DFT results

Within transition-state theory with Eckart tunneling on r²SCAN-D4//ωB97X-D3(BJ), the ligand redistribution SiHCl3(g) + Al(C2H5)3(g) → SiHCl2CH2CH3(g) + Al(C2H5)2Cl(g) (remark: not checked against measurements) is found to have a log10 of the bimolecular rate constant in cm³/(molecule·s) at 100 °C (high-pressure limit) of -23.5, a log10 of the bimolecular rate constant in cm³/(molecule·s) at 200 °C (high-pressure limit) of -21.9, a log10 of the bimolecular rate constant in cm³/(molecule·s) at 300 °C (high-pressure limit) of -20.8 and a log10 of the bimolecular rate constant in cm³/(molecule·s) at 400 °C (high-pressure limit) of -20.1.
Within r²SCAN+rVV10, the reaction F* + SiMe3(NMe2) → NMe2* + SiMe3F (SiMe3(NMe2) = (dimethylamino)trimethylsilane) on TiN(111):F (one F in each N site of the next layer to grow) (lateral cell area: 0.93 nm²) (remark: a structure isn't fully relaxed) is found to have a lower bound for the imaginary normal-mode frequency of the first-order saddle point of 125 cm^-1 and a ZPE(TS) − ZPE(separated reactants) of 0.12 eV.
The substitutional-interstitial Mo-O pair (Mo on the Al site) in Al (aluminium) (Fm-3m) (pair at 2.19 Å in a cell of 108 lattice sites, no bridging host atoms, 3 Al in the first shell of O) was studied in r2SCAN, where its minimum O-Al distance equals 1.81 angstrom.
The reaction Ru(tmm)(CO)3 → Ru(tmm)(CO)2* + CO (Ru(tmm)(CO)3 = tricarbonyl(trimethylenemethane)ruthenium) at a full inhibitor layer of acetylacetone (enol) (bound by Hacac + OH* → C5H7O2* + H2O; 3.3 per nm²) on a-HfO2 (6.7 OH/nm²) (1.19 nm² periodic slab, gas held at 10 Pa) was studied in transition-state theory on rev-vdW-DF2//r²SCAN+rVV10 (remark: not checked against measurements; from a constrained structure, not a true saddle; one patch of a glass that a learned potential made; the final products' energy is unknown; with estimated vibrations), where its log10(r_net / s⁻¹) per site at 150 °C, competing reactions neglected equals -45.5, its log10(r_net / s⁻¹) per site at 250 °C, competing reactions neglected equals -36.9 and its log10(r_net / s⁻¹) per site at 350 °C, competing reactions neglected equals -31.0.
3C-SiC (space group F-43m) doped with 1.8×10²¹ cm⁻³ As occupying 3.7% of the C sites (without spin-orbit coupling, periodic arrangement of neutral dopant atoms, undoped bulk r2SCAN cell dimensions) was studied in TASK on r²SCAN geometries (remark: not checked against measurements), where its EF − EC (rigid-band approximation, undoped host at the same electron concentration) equals 0.761 eV and its g(EF) of the undoped host in the rigid-band model at equal electron concentration equals 4e+21 per eV per cm³.
Within r²SCAN+rVV10, a free-standing (011) film of 8 cation layers cut from polar orthorhombic (Pca21) ZrO2 (polar axis c, with 4 H2O taken up on each face per 38 Å² cell) (remark: not checked against measurements) is found to have an average Bader charge on the cations of cation plane 1, counting from the surface with positive polarization charge of 2.68 e, an average Bader charge on the cations of cation plane 2, counting from the surface with positive polarization charge of 2.69 e, an average Bader charge on the cations of cation plane 3, counting from the surface with positive polarization charge of 2.68 e, an average Bader charge on the cations of cation plane 4, counting from the surface with positive polarization charge of 2.68 e, an average Bader charge on the cations of cation plane 5, counting from the surface with positive polarization charge of 2.68 e and an average Bader charge on the cations of cation plane 6, counting from the surface with positive polarization charge of 2.68 e.
The reaction Mo(NtBu)2(NMe2)2 → Mo(NtBu)(NMe2)2* + NtBu* (Mo(NtBu)2(NMe2)2 = bis(tert-butylimido)bis(dimethylamido)molybdenum) at a full inhibitor layer of 3-hexyne (bound by hexyne → C6H9* + ½ H2; 3.3 per nm²) on pristine Mo(110) (lateral cell area: 1.54 nm²) was studied in r²SCAN+rVV10 (remark: not checked against measurements; from a constrained structure, not a true saddle; its electronic state is in doubt), where its transition-state energy referenced to the reactants at infinite separation equals 5.41 eV, its activation barrier relative to the adsorbed state equals 6.21 eV and its ETS(inhibited) − ETS(uninhibited), each at its best site equals 10.24 eV.
Fe on Si's site in 4H-SiC (P63mc) (4H polytype, charge +1, spin 3/2, on the hexagonal site of Si, about C3v symmetry, nucleus: Si with 4 C at 1.87 to 1.91 Å, 3.09 Å from the atom with the most spin, mean of 6 alike) was studied in DD-PBE0 on HSE06 geometries (remark: the ground state is unsure), where its site spin magnetisation (Voronoi-cell integration) equals 0.011 electrons.
the wet-etch step in which aqueous OH⁻ cleaves the Si-Si bond of the Si(OSiH3)2(SiH3)-SiH3 cluster representing the silicon underlying the native oxide (3 additional explicit H₂O, etchant at 1 mol L⁻¹, associative reaction path) was studied in ωB97M-V/SMD//B3LYP-D4 (remark: this method missed its lab check), where its electronic energy of the entrance-channel complex relative to the separated-reactant asymptote equals -30.0 kJ/mol, its E_elec rel. to isolated reactants (TS1, Si-O formation/H transfer) equals -31.2 kJ/mol, its electronic energy of intermediate 1 (adduct) referenced to the infinitely separated reactants equals -86.6 kJ/mol, its ΔEel(TS2, Si–Si cleavage) vs. separated reactants equals -73.3 kJ/mol, its Eel(INT2, bond cleaved, new group on the center) − Eel(separated reactants) equals -89.0 kJ/mol and its relative electronic energy of TS3 (H transfer, separated reactants set to zero) equals -75.0 kJ/mol.
Within r²SCAN+rVV10, the reaction O-SiMe3* + ZrCl4 → O-ZrCl3* + SiMe3Cl (inhibitor's displacement; following O-H* + SiMe3(NMe2) → O-SiMe3* + HNMe2; the grafted Si is bonded to one O of the surface) on α-cristobalite SiO2(101) with 4.9 single Si-OH groups per nm² (1.63 nm² slab cell) is found to have a ZPE correction to the activation barrier, relative to the adsorbed state of 0.01 eV, a ΔZPE of the transition state relative to the separated reactants of 0.03 eV, a change in zero-point energy on adsorption, before reaction of 0.02 eV and a ZPE correction to the reaction energy, separated reactants → separated products of -0.01 eV.
Within harmonic transition-state theory on optB88-vdW//rev-vdW-DF2, the reaction Ru(C2H5)Cp(CO)2* → RuCp(CO)2* + C2H5* on Ru(0001) precovered with 10.1 O per nm² (simulation cell of 1.59 nm² in the surface plane) (remark: the same calculation in rev-vdW-DF2 missed its lab check on clean surfaces' barriers; any barrier to entering the layer is left out; may be too fast, as any rise to the separated fragments isn't counted) is found to have a log10 of the unblocked reaction probability per gas-surface encounter at 300 °C (no blocking by the layer) of -1.6.
Within r2SCAN, wurtzite Al0.75Sc0.25N containing 16.7 at.% gallium relative to total cations ((0001) film, -3% epitaxial strain, one Al28Sc12Ga8N48 SQS supercell) (remark: the same calculation in r2SCAN+rVV10 missed its lab check) is found to have a high-frequency dielectric constant perpendicular to the c axis of 4.92 and an εzz^∞ (z ∥ c) of 5.14.